Compound, Space group, experiment, Theory, Remark, E_f [eV atom⁻¹]
tetragonal Ag2HgSiTe4, No. 121, -, HSE06 hybrid DFT, -, -0.20
rhombohedral Na2Li2BaP2, No. 166, -, vdW-DF-cx, doubtful: it includes the strain energy of another functional's geometry, -0.73
hexagonal Mg3Ru, No. 194, -, DFT-LDA, -, 0.05
tetragonal MgTaAu2, No. 123, -, LAK, -, -0.16
Hg2SnSiAs4, I-42m, -, HSE06 hybrid DFT, -, -0.03
tetragonal ScTaO4, No. 119, -, MACE-MPA-0 (machine-learned potential), -, -3.37
orthorhombic ordered Ba2Zn0.5Cd0.5, No. 65, -, r2SCAN+SOC, -, -0.20
orthorhombic Co2SnPb3, No. 42, -, PET-OMat-S (machine-learned potential), -, 0.23
tetragonal AgGaSe2, No. 115, "AgGaSe2 (I-42d): formation enthalpy -239.4 kJ/mol, or -0.6203 eV/atom (298 K, EMF)", r2SCAN meta-GGA, -, -0.51
GeHgSe2, R3m, -, TPSS, doubtful: it includes the strain energy of another functional's geometry, -0.03
orthorhombic Tl2SCl6, No. 71, -, r2SCAN+rVV10, doubtful: it includes the strain energy of another functional's geometry, -0.76
trigonal ZrPt2Se6, No. 164, -, HSE06+D3(BJ), -, -0.82